| crystal | system | theory | chromium–nitrogen bond distance for the ammine ligand [Å] | shortest Cr–O_w bond distance [Å] | greatest chromium–oxygen bond length to an aqua ligand [Å] |
|---|---|---|---|---|---|
| [Cr(NH3)(H2O)5]³⁺ complex in water | octahedral coordination, spin quartet | B3LYP-D4/C-PCM with no outer waters | 2.041 | 2.000 | 2.026 |